Calculated properties

Task: estimate the GGA-PBEsol result for ZrV$_{2}$B$_{6}$ [R$\bar{3}$m].
Answer: speed of sound (longitudinal, polycrystalline) 10.13 km s⁻¹, transverse sound velocity v$_{t}$ of the polycrystalline aggregate 6.360 km s⁻¹ and elastic Debye temperature θ$_{D}$ 1020 K

Task: estimate the r2SCAN+D3(BJ) result for CdCl2-type CdBr$_{2}$.
Answer: calculated electronic band gap 3.32 eV
Experimentally, it has a band gap of 4.5 eV.

Q: What does GGA-PBE give for NaCl-type HfC (-3% uniaxial strain parallel to [001])?
A: The density of states N(E) averaged over approximately E$_{F}$ ± 0.2 eV is 0.137 states/eV per atom, the orientationally averaged unscreened plasma frequency is 3.542 eV, the basal-plane Drude plasma energy ħω_p is 3.539 eV, the c-axis Drude plasma frequency is 3.550 eV, the orientationally averaged ρλ figure of merit is 28.25 10⁻¹⁶ Ω m² and the ab-plane ρ × λ is 28.36 10⁻¹⁶ Ω m².

Q: What does LDA give for Ga$_{3}$AlP$_{4}$ [R3m] (fixed Ga$_{3}$AlAs$_{4}$ cell)?
A: The m$_{h}$* (harmonic average over directions) is 0.175 m_0.

Q: What does GGA-PBEsol give for AgCuSn$_{2}$ [P$\bar{3}$m1]?
A: The min. optical phonon freq. at Γ (imag. as negative) is 97.14 cm-1, the phonon resistivity ρ$_{ph}$ perpendicular to c at T = 300 K is 6.997 μΩ-cm, the phonon-limited electrical resistivity ρ$_{c}$ at 300 K is 11.16 μΩ-cm, the EPC constant λ is 0.388 and the electronic mean free path ℓ at 300 K is 13.18 nm.

Q: What does GGA-PBEsol give for B3 AlAs (-2% isotropic strain within the (111) plane)?
A: The min. optical phonon freq. at Γ (imag. as negative) is 362.2 cm-1, the lattice thermal conductivity (κ$_{xx}$ + κ$_{yy}$ + κ$_{zz}$)/3 at 300 K is 73.28 W/(m K), the κ$_{L}$ perpendicular to c at 300 K is 71.57 W/(m K), the c-axis lattice thermal conductivity at 300 K is 76.69 W/(m K) and the Tr(κ$_{L}$)/3 at 300 K with zero isotopic mass variance is 73.28 W/(m K).
When unstrained AlAs (F-43m) is measured, the thermal conductivity is 0.91 W/(cm K) and the thermal conductivity is 0.8 W/(cm K), or 80 W/(m K) (300 K). When unstrained AlAs (zincblende, F-43m) is measured, the thermal conductivity is 91 W/(m K) (298 K).

Task: estimate the HSE06@PBE result for GaAlN$_{2}$ [R3m] (uniaxial [1$\bar{1}$00] strain of +1%, laterally clamped).
Answer: calculated electronic band gap 3.90 eV

Task: estimate the GGA-PBE result for MgB$_{2}$ [P6/mmm] (fixed YB$_{2}$ cell).
Answer: calculated electronic band gap 0.00 eV
In the lab, unstrained MgB2 (phase not stated) shows a band gap of 0 eV (a metal, no gap).

Q: What does BLYP give for ScInGaN$_{3}$ [P3m1]?
A: The heat of formation is -0.61 eV per atom.

Task: estimate the GGA-PBEsol result for α-CaF$_{2}$ (under 4 GPa).
Answer: compression modulus 105 GPa
Experiment gives CaF2 (Fm-3m) at ambient pressure a bulk modulus of 84.5 GPa (adiabatic).

Task: estimate the PET-OMAD-S (machine-learned potential) result for LiZnP [F-43m] (at 6 GPa).
Answer: Hill-averaged shear modulus G$_{H}$ 61.26 GPa, Young's modulus E in the Hill approximation 150.1 GPa, single-crystal elastic constant C11 158.0 GPa, single-crystal elastic constant C12 57.55 GPa, single-crystal elastic constant C44 69.94 GPa and ν (Hill average) 0.225

Q: What does GGA-PBE give for Ru$_{2}$Al$_{3}$ [I4/mmm]?
A: The atomic volume is 13.9 Å^3/atom.